Formula	System	Method	Remark	Result
bare tungsten(110)	HfI4 adsorbed on a full inhibitor layer of acetylacetone (enol) (bound by Hacac → C5H7O2* + ½ H2; 2.7 per nm²), in-plane cell area 1.48 nm², pressure of the gas 10 Pa	transition-state theory on r2SCAN+rVV10	not checked against measurements; with estimated vibrations	log10 of the equilibrium site occupancy (fraction of sites) by the intact molecule at 250 °C, neglecting reactions -9.4
bare ruthenium(0001)	trichloro(cyclopentadienyl)hafnium adsorbed on a full inhibitor layer of bis(dimethylamino)dimethylsilane (bound by SiMe2(NMe2)2 → SiC6H17N2* + ½ H2; 1.9 per nm²), in-plane cell area 1.57 nm², pressure of the gas 10 Pa	transition-state theory on optB88-vdW//r2SCAN+rVV10	not checked against measurements; with estimated vibrations	log10 of the equilibrium site occupancy (fraction of sites) by the intact molecule at 250 °C, neglecting reactions -7.6
amorphous Al2O3 with 7.2 OH per nm²	HfCl4 adsorbed on a full inhibitor layer of aniline (bound by aniline + OH* → C6H6N* + H2O; 4.5 per nm²), less one molecule per cell,, 1.11 nm² cell, gas at 10 Pa	transition-state theory on HSE06-D3(BJ)//r2SCAN+rVV10	not checked against measurements; one patch of a glass that a learned potential made; the slab has a lower form; with estimated vibrations	log10 of the equilibrium site occupancy (fraction of sites) by the intact molecule at 250 °C, neglecting reactions 0.0
clean TiN (100) facet	bis(cyclopentadienyl)dihydridomolybdenum adsorbed on a full inhibitor layer of butanethiol (bound by BuSH → C4H9S* + ½ H2; 5.6 per nm²), less one molecule per cell,, in-plane cell area 1.78 nm², pressure of the gas 10 Pa	transition-state theory on optB88-vdW//r2SCAN+rVV10	not checked against measurements; the reference layer relaxed to a lower form; with estimated vibrations	log10 of the equilibrium site occupancy (fraction of sites) by the intact molecule at 250 °C, neglecting reactions -7.5
amorphous SiO2 with 4.1 OH per nm²	MoOCl4 adsorbed on a full inhibitor layer of (dimethylamino)trimethylsilane (bound by SiMe3(NMe2) + H* → SiC3H9* + C2H7N; 2.8 per nm²), less one molecule per cell,, 1.45 nm² cell, gas at 10 Pa	transition-state theory on rev-vdW-DF2//r2SCAN+rVV10	not checked against measurements; one patch of a glass that a learned potential made; the slab has a lower form; with estimated vibrations	log10 of the equilibrium site occupancy (fraction of sites) by the intact molecule at 400 °C, neglecting reactions -9.5
Cu₂O(100) with 5.6 bridging OH/nm² (model of native copper oxide)	(ethylcyclopentadienyl)(pyrrolyl)ruthenium adsorbed, in-plane cell area 1.43 nm², pressure of the gas 10 Pa	transition-state theory on rev-vdW-DF2//r2SCAN+rVV10	not checked against measurements	log10 of the equilibrium site occupancy (fraction of sites) by the intact molecule at 250 °C, neglecting reactions -5.5
AlN(0001), with NH2 on three in four of the top Al atoms and NH3 on the rest	acetylacetone (enol) adsorbed, 1.00 nm² cell, gas at 10 Pa	transition-state theory on HSE06-D3(BJ)//r2SCAN+rVV10	not checked against measurements; the polar slab has an unscreened field	log10 of the equilibrium site occupancy (fraction of sites) by the intact molecule at 250 °C, neglecting reactions -7.9
bare Mo(110)	H2 adsorbed on a full inhibitor layer of methanethiol (bound by MeSH → CH3S* + ½ H2; 7.8 per nm²), 1.54 nm² cell, gas at 10 Pa	transition-state theory on r2SCAN+rVV10	this method missed its lab check on layers' densities and losses	log10 of the equilibrium site occupancy (fraction of sites) by the intact molecule at 250 °C, neglecting reactions -6.8
amorphous Si₃N₄ film surface with NH₂ and NH site densities of 4.3 and 4.3 nm⁻², respectively	(cyclopentadienyl)tris(dimethylamido)hafnium adsorbed on a full inhibitor layer of 2,2,6,6-tetramethyl-3,5-heptanedione (enol) (bound by Hthd + NH2* → C11H19O2* + NH3; 1.7 per nm²), in-plane cell area 1.16 nm², pressure of the gas 10 Pa	transition-state theory on optB88-vdW//r2SCAN+rVV10	not checked against measurements; one patch of a glass that a learned potential made; the slab has a lower form; with estimated vibrations	log10 of the equilibrium site occupancy (fraction of sites) by the intact molecule at 250 °C, neglecting reactions -6.3
bare copper(111)	(diisopropylamino)silane adsorbed on a full inhibitor layer of butanethiol (bound by BuSH → C4H9S* + ½ H2; 6.1 per nm²), in-plane cell area 1.48 nm², pressure of the gas 10 Pa	transition-state theory on rev-vdW-DF2//r2SCAN+rVV10	not checked against measurements; with estimated vibrations	log10 of the equilibrium site occupancy (fraction of sites) by the intact molecule at 250 °C, neglecting reactions -11.1
a-HfO₂ (6.7 OH/nm²)	tetrakis(dimethylamido)hafnium adsorbed on a full inhibitor layer of 3-hexyne (bound by hexyne + H* → C6H11*; 2.5 per nm²), in-plane cell area 1.19 nm², pressure of the gas 10 Pa	transition-state theory on rev-vdW-DF2//r2SCAN+rVV10	not checked against measurements; one patch of a glass that a learned potential made; with estimated vibrations	log10 of the equilibrium site occupancy (fraction of sites) by the intact molecule at 250 °C, neglecting reactions -9.6
amorphous MoO₃ with an OH density of 4.1 nm⁻², as a model of native Mo oxide	tris(acetylacetonato)ruthenium adsorbed, in-plane cell area 1.46 nm², pressure of the gas 10 Pa	transition-state theory on rev-vdW-DF2//r2SCAN+rVV10	not checked against measurements; an electron probably moves on adsorption; one patch of a glass that a learned potential made; the adsorbed molecule is an ion	log10 of the equilibrium site occupancy (fraction of sites) by the intact molecule at 250 °C, neglecting reactions -2.3